4H-SiC, S–vacancy complex (S_C–V_C), on a hexagonal C lattice site and a quasi-cubic C lattice site, respectively, total spin moment 1 μB in the +3 charge state and 0 μB in the +2 charge state / DD-r2SCAN + one-dimensional multiphonon theory with HSE06 coupling (remark: the pair isn't bound at some charges; the repulsion is overstated; such values missed their lab check badly, and real capture can be far faster) / direct nonradiative multiphonon hole capture cross section at T = 300 K, initial charge state +2 1.9e-19 cm²